{"formula": "amorphous InGaO_x (In/Ga = 1/5)", "case": "O atom (bonded to 1 In and 2 Ga at 1.84 to 2.12 Å), defect-free quenched configuration #4", "xc": "r²SCAN with semicore states", "remark": "such values missed their lab check; a learned potential made the glass", "oxygen-17 quadrupolar coupling C_Q [MHz]": 5.42}
{"formula": "amorphous In-Ga-Zn oxide (In:Ga:Zn = 2:3:1)", "case": "O atom (bonded to 1 In and 2 Ga; to 2 In and 2 Ga without the defect; 2.17 Å from the defect) at an O vacancy (charge 0; the missing O was bonded to 2 In and 2 Ga; nearest metals In at 1.9 Å, Ga at 1.9 Å, Ga at 2.4 Å, In at 2.4 Å and In at 3.6 Å)", "xc": "LAK on r²SCAN geometries", "remark": "such values missed their lab check; a learned potential made the glass", "oxygen-17 quadrupolar coupling C_Q [MHz]": 5.05}
{"formula": "amorphous GaZnO_x (Ga/Zn = 1/5)", "case": "O atom (bonded to 4 Zn at 1.91 to 2.07 Å), defect-free quenched configuration #4", "xc": "LAK on r²SCAN geometries", "remark": "such values missed their lab check; a learned potential made the glass", "oxygen-17 quadrupolar coupling C_Q [MHz]": -1.94}
{"formula": "a-InGaZnO (In:Ga:Zn = 5:1:6)", "case": "O atom (bonded to 3 In and 1 Zn at 2.08 to 2.30 Å), defect-free quenched configuration #5", "xc": "r²SCAN with semicore states", "remark": "such values missed their lab check; a learned potential made the glass", "oxygen-17 quadrupolar coupling C_Q [MHz]": 4.29}